Simulation summary

compound & symmetry & case & method & remark & isotropic part of the fluorine-19 hyperfine coupling [MHz] & anisotropic hf coupling A$_{aniso}$ of ¹⁹F (A∥ = A$_{iso}$ + 2A_aniso) [MHz] \\
\hline
Hf1 O2 & No. 29 & F replacing O next to Zr replacing Hf (F$_{O}$–Zr$_{Hf}$), charge 0, spin 1/2, on the O site with 3 Hf at a mean 2.10 Å, about C1 symmetry, nucleus: F with 1 Zr at 2.21 Å, 2 Hf at 2.24 to 2.26 Å and 1 O at 2.45 Å, part of the defect, 2.21 Å from the atom with the most spin & PBEsol on HSE06 geometries & the electron may be partly the host's own; in a test radical the isotropic part was over 25% off the all-electron value & -3.08 & 7.15 \\
HfSiO4 & I41/amd & F on O's site next to Si on Hf's site, charge +2, spin 1/2, about C1 symmetry, nucleus: F with 1 Si at 1.64 Å and 1 Hf at 2.47 Å, part of the defect, 2.82 Å from the atom with the most spin & HSE06 hybrid DFT & in a test radical the isotropic part was over 25% off the all-electron value & -8.48 & 2.72 \\